formula  system  theory  remark  Al 2p3/2 CLS relative to the substrate component [eV]
non-crystalline Al2O3 carrying 7.2 OH per nm² of surface  surface Al atom (bonded to 4 O; 2.9 Å below the adsorbate-free surface's top heavy atom) beside reacted CF2 (turned into CH2F2O (with H2O from the slab, with no bond to the surface)), adsorbed at an areal density of 0.90/nm²  HSE06 ΔSCF on r2SCAN+rVV10 geometries  its lab check passed, but had no case like this; one small patch, and a learned potential made the glass; the surface is metastable, as it has a lower form; other products may be lower  0.35